Calculated properties

## Si(100)-(2×1) with one Cl on each dimer atom and adsorbed CF$_4$, coverage 0.85 per nm², intact
r²SCAN+rVV10 results
net Bader charge on the adsorbate: -0.01 e
vacuum level shift on adsorption: -0.01 eV